Simulation summary

Zn replacing In in U2Co2In (P4/mbm) (Zn doping level: 25%) was studied in PBEsol+SOC, where its electronic DOS in a window of about ±0.4 eV centered on the Fermi energy equals 1.876 states/eV per atom.
A neutral Co-on-Sc antisite defect in ScCo2NiC (P4/mmm) (30-atom host supercell) was studied in HSE06, where its electronic DOS in a window of about ±0.4 eV centered on the Fermi energy equals 0.159 states/eV per atom, its degree of spin polarisation around EF equals -21.61 %, its net μ_spin per cell equals 24.45 Bohr magnetons and its maximum local spin moment equals 2.348 Bohr magnetons.
Co3GaAl3 (R-3m) was studied in r²SCAN, where its electronic DOS in a window of about ±0.4 eV centered on the Fermi energy equals 0.399 states/eV per atom, its degree of spin polarisation around EF equals 25.51 % and its maximum local spin moment equals 0.390 Bohr magnetons.
Cu replacing Au in A15 Zr3Au (Pm-3n) (site fraction 1/8) was studied in GGA-PBEsol, where its electronic DOS in a window of about ±0.4 eV centered on the Fermi energy equals 1.050 states/eV per atom.